{"compound": "tetragonal Sn3Mg", "space_group": "I4/mmm", "method": "DFT-PBEsol", "unit-cell edge length a [Å]": 4.580, "cell parameter along the c axis [Å]": 9.539}
{"compound": "rhombohedral Pb2BaC2O6F2", "space_group": "R-3m", "system": "two-dimensional structure, 1 layer", "method": "SevenNet-l3i5 (machine-learned potential)", "remark": "doubtful: it includes the strain energy of another functional's geometry", "heat of formation [eV per atom]": -2.0}
{"compound": "tetragonal Ir5Y2P2", "space_group": "P4/mmm", "system": "neutral native P interstitial, 36-atom cell, from the pure elements", "method": "PET-OMat-S (machine-learned potential)", "defect formation enthalpy ΔHf [eV]": 3.5}
{"compound": "tetragonal CuZr2Hf", "space_group": "P4/mmm", "method": "MACE-MPA-0 (machine-learned potential)", "heat of formation [eV per atom]": -0.1}
{"compound": "ZrRuRhGa", "space_group": "F-43m", "system": "(110) surface, 4.4 Å film", "method": "rev-vdW-DF2", "work function φ [eV]": 4.4}
{"compound": "tetragonal Nb2ScSi2(1 0 0)", "space_group": "P4/mbm", "system": "10.3 Å film", "method": "BEEF-vdW", "density of states within about 0.2 eV of the Fermi energy [states/eV per atom]": 0.884}
{"compound": "rhombohedral Co8NbZr3", "space_group": "R3m", "method": "r2SCAN-L", "density of states within about 0.4 eV of the Fermi energy [states/eV per atom]": 1.312}
{"compound": "trigonal CoIrAcO6", "space_group": "P312", "system": "neutral F interstitial defect, 27-atom cell", "method": "TM", "remark": "doubtful: the average over energy may be far from the value at the Fermi level itself, and can even change the other way", "density of states within about 0.4 eV of the Fermi energy [states/eV per atom]": 0.579}
{"compound": "triclinic LiHAlPO5", "space_group": "P-1", "system": "Pb atom occupying an Al lattice site (site 1 of 2), 1 in 4", "method": "DFT (LDA)", "total magnetization of the cell [μB]": 0.950, "maximum spin magnetic moment on a single atom [μB]": 0.238}
{"compound": "MnCoPt2Ni2", "space_group": "P2/m", "system": "(001) surface, 12.7 Å film", "method": "PBEsol+DMFT", "largest long-lived d-shell local moment in the paramagnetic state [μB]": 3.792, "largest instantaneous d-shell magnetic moment [μB]": 3.911}
{"compound": "trigonal Pt6Ca2Si3", "space_group": "P31m", "system": "Sn atom occupying a Si lattice site, 1 in 9", "method": "DFT-HSE06", "density of states within about 0.4 eV of the Fermi energy [states/eV per atom]": 0.301}
{"compound": "scheelite-type SrMoO4", "space_group": "I41/a", "system": "Ce substituting for Sr, 1 in 4", "method": "DFT-PBEsol", "total magnetization of the cell [μB]": 2, "maximum spin magnetic moment on a single atom [μB]": 0.868}